Computed values

Calculations on tetragonal In2AuPd2Mg5 (P4/mbm) with r2SCAN meta-GGA yield a mean Bader charge (Mg) of 1.54 e, a mean Bader charge (Pd) of -2.09 e, a mean Bader charge (Au) of -2.50 e and a mean Bader charge (In) of -0.50 e.
Calculations on C15H12S4 (P21212) with r2SCAN+rVV10 yield a mean Bader charge (C) of -0.11 e, a mean Bader charge (H) of 0.08 e and a mean Bader charge (S) of 0.18 e.